Crystal, Symmetry, Case, Theory, Remark, Result
aluminium arsenide (AlAs), -, "interstitial H paired with interstitial H (Hᵢ–Hᵢ), charge 0, atom: As with 4 Al at 2.46 to 2.49 Å, 2.5 Å from the defect", r2SCAN ΔSCF, such values missed their lab check; one k-point can split like atoms by about 0.3 eV, As 3d core-level binding energy shift from the defect-free crystal 0.01 eV; As 3d initial-state CLS vs. defect-free bulk 0.05 eV; screening contribution to the As 3d binding-energy shift with respect to the pristine crystal -0.04 eV
pseudomorphic Al₀.₂₅Ga₀.₇₅As/GaAs(001), -, As atom (bonded to 3 Ga at 2.43 to 2.44 Å and 1 Al at 2.44 Å; 2.8 Å from the defect's centre; 5.0 Å into the Al0.25Ga0.75As from the interface) at interstitial H (charge -1; 4.8 Å into the Al0.25Ga0.75As from the interface) in a stack, r2SCAN ΔSCF on HSE06 geometries, atoms' shifts narrowly missed their lab check; one small model of the interface; the alloy is an ordered stand-in, As 3d binding energy shift with respect to the same atom without the defect -0.44 eV
Al₂O₃/In₀.₅Ga₀.₅As(110) stack, -, "As atom (bonded to 2 Ga at 2.42 to 2.54 Å, 1 Al at 2.51 Å and 1 In at 2.62 Å; 1.5 Å from the defect's centre; 0.7 Å into the In0.5Ga0.5As from the interface) at an As dangling bond (backed by two Ga and one In) with added F (charge -2; 0.7 Å into the amorphous Al2O3 from the interface) in a stack", r2SCAN ΔSCF on HSE06 geometries, atoms' shifts narrowly missed their lab check; one small model of the interface; the alloy is an ordered stand-in; the passivant doesn't stay bonded at the defect; the defect has rebonded away from its first site, As 3d binding energy shift with respect to the same atom without the defect -1.17 eV
Al₂O₃ on GaAs(001) (As-term.), -, As atom (bonded to 1 As at 2.51 Å and 2 Ga at 2.52 to 2.56 Å; 0.0 Å from the defect's centre; 0.8 Å into the GaAs from the interface) at an As dangling bond (backed by two Ga) (charge +1; 0.8 Å into the GaAs from the interface) in a stack, HSE06 ΔSCF, atoms' shifts narrowly missed their lab check; one small model of the interface, As 3d binding energy shift with respect to the same atom without the defect 0.32 eV
diamond-cubic Ge, Fd-3m, "As on Ge's site next to a vacancy of Ge, at the measured lattice, charge -1, atom: As with 3 Ge at 2.48 Å, part of the defect", HSE06 ΔSCF on r2SCAN geometries, such values missed their lab check; the ground state's spin is unsure; one k-point can split like atoms by about 0.3 eV, ΔEB(As 3d) relative to As_Ge (q = +1) -1.14 eV